When the reaction MoHCp(CO)3* → MoHCp(CO)2* + CO* on Mo(110) precovered with 9.1 NH per nm² (slab area 1.75 × 10⁻¹⁴ cm² per cell) is calculated with harmonic transition-state theory on r²SCAN+rVV10//rev-vdW-DF2 (remark: the same calculation in rev-vdW-DF2 missed its lab check on clean surfaces' barriers; the layer has a lower arrangement that the search missed; may be too fast, as any rise to the separated fragments isn't counted), the log10 of the reactive sticking probability at 300 °C, assuming no blocking by the layer is 0.0.

We ran HSE on a complex of substitutional Te and substitutional Sn in Si (elemental silicon) (ground-state structure at each charge state q) (remark: a charge isn't stable at this strain) and found that its formation energy relative to the unstrained crystal at +2% biaxial strain in the (001) plane, most stable orientation, defect charge 0 is -421 meV.

We ran r²SCAN on an extra Ta atom in amorphous SiO2 (charge +3, Fermi level at mid-gap, mean over cells' lowest sites) (remark: not checked against measurements; a learned potential made the glass) and found that its E_sol (ref. bulk Ta) is 6.52 eV and its E_sol (ref. free Ta atom) is -1.40 eV.

We ran PBEsol on HSE06 geometries on Cr at the Si position in β-carborundum (3C polytype, charge +1, spin 1/2, about D2d symmetry, nucleus: Cr with 4 C at 1.89 to 1.90 Å, part of the defect and with the most spin) (remark: not checked against measurements) and found that its ⁵³Cr quadrupolar coupling constant C_Q is -21.7 MHz.

When magnesium at the coincidence-lattice interface of molybdenum (110) with the nitrogen-terminated (111) face of TiN (solute coverage 1 atom per 0.98 nm², 14:13 coincidence cell, 0.8° rotation, TiN strained 0.2% and -2.7%) is calculated with GGA-PBEsol (remark: not checked against measurements; an idealized interface, with no sites tried inside the TiN), the segregation energy at the most stable site, relative to a substitutional site in bulk Mo (negative = favorable segregation) is -0.83 eV.

We ran ωB97M-V//r²SCAN+rVV10 on the reaction O-H* + Co(acac)3 → O-Co(acac)2* + Hacac (first ligand exchange) on α-cristobalite SiO2(101) surface with a single-silanol density of 4.9 nm⁻² (slab model with a 1.63 nm² lateral cell) (remark: r2SCAN+rVV10 missed its lab check on barriers; a structure isn't fully relaxed; its electronic state is in doubt; the saddle may be that of another motion) and found that its activation barrier relative to the adsorbed state is 1.49 eV, its relative energy of the transition state (zero = separated reactants) is 0.01 eV and its reverse activation barrier measured from the adsorbed final state is 1.29 eV.

We ran r²SCAN+rVV10//rev-vdW-DF2 on the reaction Ru(PF3)5(g) + 5 (CH3)2NNH2(g) → Ru(s) + 10 HCN(g) + 5 PH3(g) + 15 HF(g) (remark: this method missed its lab check, putting depositions too far uphill) and found that its Gibbs free energy of reaction at 400 °C and 1 bar partial pressure of each gas is -0.19 eV.

We ran r²SCAN ΔSCF on r²SCAN+rVV10 geometries on an O atom (bonded to C, and to 2 Hf of the surface; accepting an H bond from O) of intact adsorbed CO2 on hydroxylated monoclinic HfO2(001), with 7.6 bridging OH per nm² (coverage 0.95 per nm²) (remark: its lab check passed, but had no case like this; a bond of the surface opens) and found that its O 1s BE (vs. E_vac of the adsorbate-free surface, one-point calibration to experiment) is 536.80 eV, its O 1s CLS relative to the substrate component is 1.50 eV, its initial-state contribution to the O 1s core-level shift relative to the substrate peak is 0.86 eV and its core-hole screening contribution to the O 1s BE shift relative to the substrate signal is 0.64 eV.

We ran r²SCAN with a full core hole on an O atom (neighbours Ga at 1.83 Å (which has 4 O), Zn at 1.93 Å (4 O), Zn at 1.97 Å (5 O)) in amorphous Ga-Zn oxide (Ga:Zn = 1:1) (defect-free, quenched sample 1, 1 eV broadening, energy scale calibrated to ZnO's measured peak) (remark: not checked against measurements; a learned potential made the glass) and found that its oxygen K-edge photoabsorption cross section at peak 1 of 2 is 1.29 Mb and its absolute height of the 2nd of 2 peaks in the oxygen K-edge absorption spectrum is 0.88 Mb.

We ran HSE on H interstitial near the interface of SiO2 on the (0001) and (000-1) faces of 4H-SiC, model 3 (2.4 Å into the amorphous SiO2 from interface 2, the C face, (000-1), of 4H-SiC against SiO2, bonded to 1 O at charge +1, bonded to 1 O at charge -1, Fermi level at the VBM of 4H-SiC, against H2 molecules) (remark: one site in one model; includes a wider rearrangement of the stack; its rebonding leaves an atom further out short of a bond; involves a charge that breaks a bond of the interface's own; the H stays a proton, with its electrons on the stack's own atoms; not checked against measurements) and found that its ΔH_f (q = 0) is 0.12 eV and its ΔH_f (q = -1) is 2.06 eV.

When Sn on Al's site in wurtzite AlN (P63mc) (charge 0, spin 1/2, about Cs symmetry, nucleus: Al with 4 N at 1.89 to 1.90 Å, 5.24 Å from the atom with the most spin, mean of 2 alike) is calculated with HSE (remark: this charge is never the stable one; the isotropic part lacks core polarization), the a_iso(²⁷Al) is 10.7 MHz and the ²⁷Al dipolar hyperfine coupling b (A_∥ = a_iso + 2b) is 0.47 MHz.

We ran r²SCAN-D4/SMD//B3LYP-D4 with 12 explicit outer waters on the formation of [Si(C3H2O4)2(OH)2]²⁻ and 2 H2O from [Si(C3H2O4)(OH)4]²⁻ and C3H4O4 in aqueous solution (ligand, in any protonation state: malonate) (remark: not checked against measurements, and ωB97M-V/SMD's mean absolute error on binding constants is 2.5 log units; a species often fell apart among outer waters) and found that its logarithmic equilibrium constant log K at 25 °C is 5.9.

We ran r²SCAN with HSE06 band edges on Cd at the Ca position in fluorite calcium difluoride (remark: a further charge may be stable) and found that its highest stable charge state is 0.00 e and its lowest stable charge state q is -2 e.

When H interstitial in amorphous In-Si-O (In:Si = 14:1) (152-atom supercell, sample 2) is calculated with HISS (remark: a learned potential made the glass; not checked against measurements), the +1/-1 charge-state transition level measured downward from the CBM (each charge at its preferred site, non-hydride configurations excluded at -1) is -0.96 eV and the energy separation E_C − E_T for the +1/-1 transition between the lowest-energy sites of the two charge states is -0.50 eV.

We ran LAK on r²SCAN geometries on an O atom (bonded to 4 Ga; 2.77 Å from the defect) at an O vacancy holding one H (charge +1; as H on metal; the missing O was bonded to 1 In and 2 Ga; nearest metals Ga at 1.8 Å, Ga at 1.9 Å, In at 2.1 Å, Ga at 3.0 Å and Ga at 3.3 Å) in amorphous In-Ga-O with In:Ga = 1:2 (remark: such values missed their lab check; a learned potential made the glass) and found that its ¹⁷O NMR quadrupolar coupling parameter C_Q is -2.78 MHz.

We ran HSE on C on N's site next to a vacancy of N in beta-Si3N4 (P63/m) (on the N site with 3 Si neighbours at a mean 1.73 Å and the N site with 3 Si neighbours at a mean 1.74 Å, net spin 0 μB at charge +2 and 1 μB at charge +1, in a metastable form at charge +1) (remark: one charge is never the lowest (negative U); such energies were too low in their lab check) and found that its vertical luminescence energy for conduction-band electron capture, initial defect charge +2 is 2.21 eV and its E_abs for hole photoemission to the valence band from q = +2 (vertical) is 3.56 eV.

When a-In-Si-Zn-O (In:Si:Zn = 3:1:2) containing an H_i defect (per-site values, averaged) is calculated with DD-PBE0 + transition-state theory with r²SCAN prefactors (remark: a learned potential made the glass; not checked against measurements; in r2SCAN it would probably ionise first at some sites; a larger cell would probably lower r2SCAN's barrier at some sites), the log10 of the hop rate (s⁻¹) for the lowest-barrier jump of metal-bound H to form a hydroxyl, charge state -1, 100 °C is -0.2, the log10 of the hop rate (s⁻¹) for the lowest-barrier jump of metal-bound H to form a hydroxyl, charge state -1, 250 °C is 3.6 and the log10 of the hop rate (s⁻¹) for the lowest-barrier jump of metal-bound H to form a hydroxyl, charge state -1, 400 °C is 5.8.

We ran r²SCAN+rVV10 on a single Al adatom on diamond(111), with one H on each top C atom (remark: this method missed its lab check on barriers; a lower point lies beside this saddle) and found that its lowest hopping diffusion barrier is 0.003 eV.

We ran RPBE ΔSCF on r²SCAN+rVV10 geometries on a Zr atom (bonded to 4 Cl, and to 5 Cu of the surface) of intact adsorbed ZrCl4 on clean Cu(100) (coverage 0.99 × 10¹⁴ cm⁻²) (remark: its lab check passed, but had no case like this; its calibration, in a metal, may not carry over; less sure for a transition metal in a compound) and found that its Zr 3d5/2 BE (vs. E_F, one-point calibration to experiment) is 180.41 eV.

When a complex of Al at the Si position and Al at the Si position in Si2N2O (disilicon dinitride oxide) (Cmc21) (charge 0, C1 symmetry, local vibrational mode: the highest of 2, mainly a stretch of N-Al, in a phonon gap) is calculated with PBEsol at r²SCAN's lattice (remark: its lab check passed, but had no case like this), the harmonic vibrational frequency is 829 cm^-1.

We ran HSE on Be on Ga's site in wurtzite GaN (P63mc) (charge 0, spin 1/2, about C3v symmetry, nucleus: N with 3 Ga at 1.94 Å, with the most spin) and found that its ¹⁴N A-tensor eigenvalue of smallest magnitude is -6.27 MHz, its intermediate-magnitude principal value of the ¹⁴N hyperfine tensor is -6.27 MHz, its A(¹⁴N) principal value (largest in magnitude) is 104 MHz and its core-polarization contribution to the ¹⁴N isotropic hyperfine coupling constant is -37.3 MHz.

When atomic O adlayer on Rh(100) (slab area 1.16 × 10⁻¹⁴ cm² per cell) is calculated with r²SCAN+rVV10//rev-vdW-DF2, the integral formation energy per adsorbate at 0.9 nm⁻², referred to gaseous O2 is -2.32 eV and the integral formation energy per adsorbate at 2.6 nm⁻², referred to gaseous O2 is -2.32 eV.

When the reaction SiF3CH3* → SiF2CH3* + F* on Mo/Si-terminated tetragonal MoSi2(110) is calculated with optB88-vdW//rev-vdW-DF2 (remark: the same calculation in rev-vdW-DF2 missed its lab check; DFT didn't follow the whole path), the reaction barrier measured from the adsorbed reactant is 0.67 eV and the transition-state energy referenced to the vapour-phase reactant is 0.19 eV.

We ran RPBE//rev-vdW-DF2 on Al(CH3)2Cl(ad) → Al(CH3)2(ad) + Cl(ad) on Al/Ir-terminated IrAl(110) precovered with 15.6 × 10¹⁴ Ir atoms/cm² (slab area 1.02 × 10⁻¹⁴ cm² per cell) (remark: the barrier may be far too high, as the path may not begin at the reactant's lowest pose) and found that its transition-state energy referenced to the vapour-phase reactant is -0.86 eV.